Computed values

## substrate-free HfO2 film 8 cation layers thick, cut parallel to the (100) plane of the tetragonal P42/nmc crystal, indexed with a = 3.6 Å, b = 3.6 Å, c = 5.2 Å, 2 × (O → 2 F) per 37 Å² surface cell on each side
one-shot HSE06 on r2SCAN+rVV10 orbitals and geometries results
remark: this method missed its lab check; it may have no barrier to the lower form; only metastable; the k-mesh can miss a band edge
IE from the bulk valence band edge (two-face mean): 10.68 eV

## substrate-free ZrO2 film 6 cation layers thick, cut parallel to the (001) plane of the tetragonal P42/nmc crystal, Miller indices referred to a 3.6 × 3.6 × 5.2 Å cell, 4 H2O adsorbed per 26 Å² surface cell on each side
r2SCAN+rVV10 results
remark: the same calculation in HSE06 missed its lab check; it may have no barrier to the lower form; some molecules are loosely bound and turn easily; sensitive to the arrangement of H; only metastable; the k-mesh can miss a band edge
IE from the bulk valence band edge (two-face mean): 7.53 eV

## isolated slab with 6 metal-atom layers built from bulk antipolar Pbca Hf0.5Zr0.5O2 in the (001) orientation, indexed on a 10.0 × 5.2 × 5.1 Å cell, Hf and Zr in alternate planes, in-plane lattice relaxed, with areas as cut, bare
r2SCAN+rVV10 results
remark: not checked against measurements; the k-mesh can miss a band edge
IP (average of both sides): 7.06 eV
EA (average of both surfaces): 3.09 eV
computed band-gap energy (counting any surface states): 3.97 eV